rutile SnO2, Rh_Sn, charge 0, spin 1/2, about D2h symmetry, nucleus: Sn with 6 O at 2.06 to 2.07 Å, 3.18 Å from the atom with the most spin, mean of 2 alike by r²SCAN on HSE06 geometries (remark: the isotropic part lacks core polarization) => ¹¹⁹Sn isotropic hyperfine parameter 65.7 MHz, ¹¹⁹Sn dipolar hyperfine coupling T (A∥ = a_iso + 2T) -0.51 MHz